First-principles data

Task: estimate the G0W0@ωB97X-D3(BJ)//ωB97X-D3(BJ) result for gaseous Fe(C4H6) (name: (butadiene)iron) (remark: not checked against measurements).
Answer: binding energy of occupied level 13 (counted from the highest, with levels of like energy grouped) 12.6 eV, binding energy of occupied level 14 (counted from the highest, with levels of like energy grouped) 12.8 eV, binding energy of occupied level 15 (counted from the highest, with levels of like energy grouped) 12.9 eV, binding energy of occupied level 16 (counted from the highest, with levels of like energy grouped) 14.0 eV, binding energy of occupied level 17 (counted from the highest, with levels of like energy grouped) 14.1 eV and binding energy of occupied level 18 (counted from the highest, with levels of like energy grouped) 14.5 eV

Q: What does G0W0@ωB97X-D3(BJ)//ωB97X-D3(BJ) give for gaseous In(SH)2 (name: bis(sulfanyl)indium) (remark: not checked against measurements)?
A: The binding energy of occupied level 13 (counted from the highest, with levels of like energy grouped) is 25.0 eV.